formula & symmetry & system & method & remark & result \\
\hline
Si2 Ti1 & Cmcm, No. 63 & Ar$_{\mathrm{i}}$ center, most stable site, Ar taken from Ar gas & PBEsol on rescaled r2SCAN geometries & not checked against measurements; the lowest interstitial has a host atom off its site, which may take a high barrier to reach; the small cell strains the interstitial, raising its energy & energy of solution ΔE$_{sol}$ (ZPE not included) 10.58 eV; impurity solution energy after r2SCAN zero-point correction 10.63 eV \\
a shorted capacitor of polar (Pca21) Hf0.5Zr0.5O2 (001) between O-ended RuO2(100) electrodes & - & 8 cation planes thick, ordered alloy, rutile RuO2 strained to fit the film, abrupt single-domain model, polarization counted from cubic fluorite, with 1 O added for each outermost cation at its top interface, polarized toward the top interface & RPBE on r2SCAN+rVV10 geometries & the same calculation in HSE06 missed its lab check; carriers spilled into the film in r2SCAN+rVV10, so barriers and fields reflect a pinned band edge, not the interface & electron Schottky barrier height with polarization pointing away from the interface 3.26 eV; electron SBH at the interface on the head side of the polarization vector 4.69 eV; φ$_{Bp}$ at the interface where P points from the electrode into the film 0.96 eV; depth of the valence-band maximum below the electrode Fermi level (P toward the interface) -0.47 eV \\